Formula  Symmetry  System  Functional  Remark  Result
3C-SiC  No. 216  Ag on the Si site, charge q = 0, 2S = 3, n_def = 1×10²⁰ cm⁻³  PBEsol (partly with r²SCAN force constants) + T-matrix and Boltzmann transport  the same calculation in r2SCAN missed its lab check; leaves out scattering by the defect's spin or reorientation; may not be converged in the phonon mesh; from a small supercell, whose images affect the defect strongly  lattice thermal conductivity at 300 K (free paths limited by boundaries to 20 nm) 29.4 W/(m K); lattice thermal conductivity at 300 K (free paths limited by boundaries to 100 nm) 64.1 W/(m K); lattice thermal conductivity at 300 K (free paths limited by boundaries to 1000 nm) 102 W/(m K)
C  Fd-3m  Fe on C's site, neutral  r²SCAN + T-matrix and Boltzmann transport  this method missed its lab check; rough, as it's largely extrapolated to long waves  lattice thermal conductivity at 300 K (1e21 defects/cm³) 199 W/(m K)
GaN  -  O in an interstitial position, defect charge -2, conc. 1E20 cm-3, w/o free-carrier scattering, directional avg.  HSE06 (partly with r²SCAN force constants) + T-matrix and Boltzmann transport  the same calculation in r2SCAN missed its lab check on dopants that give free carriers; the defect's scattering is probably a little low  lattice thermal conductivity at 300 K (with only the defect's force-constant change, as if it had no mass) 105 W/(m K)
AlN  -  vanadium on the Al site, defect charge +2, conc. 1E20 cm-3, w/o free-carrier scattering, directional avg.  HSE06 (partly with r²SCAN force constants) + T-matrix and Boltzmann transport  the same calculation in r2SCAN missed its lab check on dopants that give free carriers; the defect's scattering is probably a little low  lattice thermal conductivity at 300 K (with only the defect's force-constant change) 253 W/(m K)
beta-Si3N4  -  Se on the N site, N site at Wyckoff 2c (3-fold axis), q = +1, without phonon–carrier scattering, defect density 1e20 cm⁻³, orientational average  r²SCAN + T-matrix and Boltzmann transport  this method missed its lab check on dopants that give free carriers; this method makes the pure crystal's conductivity far too high  lattice thermal conductivity at 300 K (with only the defect's mass change) 110 W/(m K)
corundum (Al2O3)  -  Sn on the Al site, charge state -1, free-carrier scattering neglected, directionally averaged  r²SCAN + T-matrix and Boltzmann transport  this method missed its lab check on dopants that give free carriers; the defect's scattering is probably a little low; may not be converged in the phonon mesh  lattice thermal conductivity at 300 K (1e17 defects/cm³) 39.5 W/(m K); lattice thermal conductivity at 300 K (1e18 defects/cm³) 39.2 W/(m K); lattice thermal conductivity at 300 K (1e19 defects/cm³) 36.7 W/(m K); lattice thermal conductivity at 300 K (1e20 defects/cm³) 26.5 W/(m K); lattice thermal conductivity at 300 K (1e21 defects/cm³) 11.8 W/(m K)
ZnInGaO4  No. 160  Ta on the Zn site, ordered model, q = +3, n_def = 1×10²⁰ cm⁻³, without phonon-carrier scattering  HSE06 (partly with r²SCAN force constants) + T-matrix and Boltzmann transport  the same calculation in r2SCAN missed its lab check on dopants that give free carriers; the defect's scattering is probably a little low; the real, disordered material conducts heat much less well  lattice thermal conductivity at 300 K (perpendicular to c) 18.4 W/(m K); lattice thermal conductivity at 300 K (along c) 13.3 W/(m K)
ZnO  -  Cu in an interstitial position, defect charge +1, conc. 1E20 cm-3, w/o free-carrier scattering, directional avg.  r²SCAN + T-matrix and Boltzmann transport  this method missed its lab check on dopants that give free carriers; the defect's scattering is probably a little low  lattice thermal conductivity at 300 K (with only the defect's force-constant change, as if it had no mass) 28.1 W/(m K)
cubic BAs  -  Cu on the B site, q = -2, defect density 1×10²⁰ cm⁻³, without phonon-carrier scattering  PBEsol (partly with r²SCAN force constants) + T-matrix and Boltzmann transport  the same calculation in r2SCAN missed its lab check on dopants that give free carriers  lattice thermal conductivity at 300 K (free paths limited by boundaries to 20 nm) 17.8 W/(m K); lattice thermal conductivity at 300 K (free paths limited by boundaries to 100 nm) 45.4 W/(m K); lattice thermal conductivity at 300 K (free paths limited by boundaries to 1000 nm) 85.3 W/(m K)
zinc-blende BP  F-43m  Sn on B's site, charge +1, no free-carrier scattering, 1e20 defects/cm³  HSE06 (partly with r²SCAN force constants) + T-matrix and Boltzmann transport  the same calculation in r2SCAN missed its lab check on dopants that give free carriers; from a small supercell, whose images affect the defect strongly  lattice thermal conductivity at 300 K (free paths limited by boundaries to 20 nm) 27.5 W/(m K); lattice thermal conductivity at 300 K (free paths limited by boundaries to 100 nm) 60.4 W/(m K); lattice thermal conductivity at 300 K (free paths limited by boundaries to 1000 nm) 95.4 W/(m K)
GaAs  -  Sb on the As site, defect conc. 1E20/cm³, charge 0  r²SCAN + T-matrix and Boltzmann transport  this method missed its lab check  lattice thermal conductivity at 300 K (free paths limited by boundaries to 20 nm) 6.49 W/(m K); lattice thermal conductivity at 300 K (free paths limited by boundaries to 100 nm) 13.9 W/(m K); lattice thermal conductivity at 300 K (free paths limited by boundaries to 1000 nm) 25.2 W/(m K)
β-Ga2O3  -  B on the Ga site, tetrahedrally coordinated Ga site, neutral charge state, B displaced off-site after relaxation, defect density 1×10^20 cm^-3, orientational average  r²SCAN + T-matrix and Boltzmann transport  this method missed its lab check  lattice thermal conductivity at 300 K (with only the defect's mass change) 17.9 W/(m K); lattice thermal conductivity at 300 K (with only the defect's force-constant change) 15.9 W/(m K)